Simulation summary

According to r2SCAN+U, Ga2CrPuO8 (Cmmm, #65) has an occupation n_4s per Ga atom of 0.5, an occupied Ga 4s band center relative to the valence band maximum of -6.54 eV, an occupation n_4p per Ga atom of 0.7, an occupied Ga 4p band center relative to the valence band maximum of -4.48 eV, an occupation n_3d per Cr atom of 3.9 and an occupied Cr 3d band center relative to the valence band maximum of -3.27 eV.